Calculated properties

Formula  Symmetry  System  Functional  Remark  Result
Sc substituting for one Mo atom in the first layer of the Mo(100) surface  -  -  rev-vdW-DF2  this method missed its lab check on pure metals; run without spin, though it may be magnetic  energy to replace one molybdenum atom with scandium using the elemental solids as reservoirs -1.78 eV; energy change on moving the impurity to this site from an equivalent site 4.6 Å below the surface -2.11 eV
AlSb  F-43m, No. 216  Zn on Al's site at the Al core of the 30° Shockley partial, Burgers vector 1/6⟨112⟩, line along ⟨110⟩, glide plane (111), core structure: glide set, with its core atoms paired along the line, one defect per 17.5 Å of line  r²SCAN  -  d_NN(Zn), bulk, q = -1 2.64 Å; Löwdin atomic charge on Zn in the bulk (q = -1) 1.17 e
YAl3N4  Cm, No. 8  Rh_Al, ordered alloy, 2a site coordinated by 4 N at an average distance of 1.95 Å, under the growth conditions most favorable for this defect, Δμ_Rh = -0.1 eV and Δμ_Al = -2.23 eV relative to the elemental phases  r²SCAN with HSE06 band edges  the host itself is unstable; the chemical potentials are unsure; not checked against measurements  formation energy for E_F in the middle of the band gap 3.28 eV
polar orthorhombic (Pca21) Hf0.5Zr0.5O2 with Gd on 12.5% of the cation sites and compensating vacancies on 3.12% of the O sites  -  clamped to the polar phase's (001) plane at -2% biaxial strain, in its own lowest orientation, one quasi-random Hf14Zr14Gd4O62 cell  DFT-LDA  not checked against measurements; 4f levels left out  calculated E_g (counting any defect levels) 3.75 eV